First-principles data

formula, case, functional, remark, highest filled level relative to the polar Pca21 film's (aligned at the anions) [eV], lowest empty level relative to the polar Pca21 film's (aligned at the anions) [eV]
antipolar o-Hf0.5Zr0.5O2 (Pbca) with 6.25% Sr cation substitution compensated by 3.12% vacancies on the O sublattice, "in-plane cell vectors of the polar phase's (001) plane scaled by +2% biaxial strain, own orientation of lowest energy, one special quasi-random Hf15Zr15Sr2O62 cell", HSE06 on r2SCAN+rVV10 geometries, not checked against measurements, -0.15, 0.34
polar orthorhombic (Pca21) ZrO2 with Be on 3.12% of the cation sites and compensating vacancies on 1.56% of the O sites, "in-plane cell vectors of the polar phase's (111) plane scaled by -2% biaxial strain, own orientation of lowest energy, one special quasi-random Zr31BeO63 cell", HSE06 on r2SCAN+rVV10 geometries, not checked against measurements, 0.00, 0.00
antipolar o-ZrO2 (Pbca) with 6.25% Nd cation substitution compensated by 1.56% vacancies on the O sublattice, "in-plane cell vectors of the polar phase's (111) plane scaled by +2% biaxial strain, own orientation of lowest energy, one special quasi-random Zr30Nd2O63 cell", HSE06 on r2SCAN+rVV10 geometries, not checked against measurements; 4f levels left out, -0.07, 0.26
"HfO2 with the monoclinic P21/c structure, Sc acceptors on 6.25% of the cation sublattice, O-site vacancies (1.56%) providing charge compensation", "in-plane cell vectors of the polar phase's (111) plane scaled by 0% biaxial strain, own orientation of lowest energy, one special quasi-random Hf30Sc2O63 cell", HSE06 on r2SCAN+rVV10 geometries, not checked against measurements; the monoclinic phase is strongly distorted, -0.13, 0.18
antipolar o-HfO2 (Pbca) with 6.25% Y cation substitution compensated by 1.56% vacancies on the O sublattice, "in-plane cell vectors of the polar phase's (111) plane scaled by -3% biaxial strain, own orientation of lowest energy, one special quasi-random Hf30Y2O63 cell", HSE06 on r2SCAN+rVV10 geometries, not checked against measurements, -0.18, 0.46
antipolar o-HfO2 (Pbca) with 6.25% Sr cation substitution compensated by 3.12% vacancies on the O sublattice, "in-plane cell vectors of the polar phase's (001) plane scaled by -2% biaxial strain, own orientation of lowest energy, one special quasi-random Hf30Sr2O62 cell", HSE06 on r2SCAN+rVV10 geometries, not checked against measurements, -0.17, 0.41
scandium-doped tetragonal ZrO2 (space group P42/nmc) with Sc on 12.5% of its cation sites and compensating vacancies on 3.12% of its O sites, "in-plane cell vectors of the polar phase's (001) plane scaled by +2% biaxial strain, own orientation of lowest energy, one special quasi-random Zr28Sc4O62 cell", HSE06 on r2SCAN+rVV10 geometries, "not checked against measurements; the polar phase is strongly distorted; the tetragonal cell is distorted, and is tetragonal only on average", -0.10, 0.12
"(Y, Ta):HfO2, antipolar orthorhombic Pbca, Y/(all cations) = 6.25%, Ta/(all cations) = 6.25%", "in-plane cell vectors of the polar phase's (001) plane scaled by -2% biaxial strain, own orientation of lowest energy, one special quasi-random Hf28Y2Ta2O64 cell", HSE06 on r2SCAN+rVV10 geometries, not checked against measurements, -0.14, -0.18
antipolar o-Hf0.5Zr0.5O2 (Pbca) with 6.25% Er cation substitution compensated by 1.56% vacancies on the O sublattice, "in-plane cell vectors of the polar phase's (111) plane scaled by 0% biaxial strain, own orientation of lowest energy, one special quasi-random Hf15Zr15Er2O63 cell", HSE06 on r2SCAN+rVV10 geometries, not checked against measurements; 4f levels left out, -0.10, 0.05
antipolar o-HfO2 (Pbca) with 6.25% Mg cation substitution compensated by 3.12% vacancies on the O sublattice, "in-plane cell vectors of the polar phase's (111) plane scaled by -2% biaxial strain, own orientation of lowest energy, one special quasi-random Hf30Mg2O62 cell", HSE06 on r2SCAN+rVV10 geometries, not checked against measurements, -0.11, 0.02
"HfO2, tetragonal, S.G. P42/nmc, 6.25% of cation sites occupied by Sn", "in-plane cell vectors of the polar phase's (001) plane scaled by -2% biaxial strain, own orientation of lowest energy, one special quasi-random Hf30Sn2O64 cell", HSE06 on r2SCAN+rVV10 geometries, "not checked against measurements; the tetragonal cell is distorted, and is tetragonal only on average", -0.09, 0.25
"Sn-doped m-Hf0.5Zr0.5O2 (P21/c), 6.25 cat% Sn", "in-plane cell vectors of the polar phase's (111) plane scaled by 0% biaxial strain, own orientation of lowest energy, one special quasi-random Hf15Zr15Sn2O64 cell", HSE06 on r2SCAN+rVV10 geometries, not checked against measurements; the monoclinic phase is strongly distorted, -0.16, 0.08
monoclinic (P21/c) Hf0.5Zr0.5O2, "clamped to the polar phase's (011) plane at 0% biaxial strain, in its own lowest orientation, one quasi-random Hf16Zr16O64 cell", HSE06 on r2SCAN+rVV10 geometries, not checked against measurements, -0.10, -0.16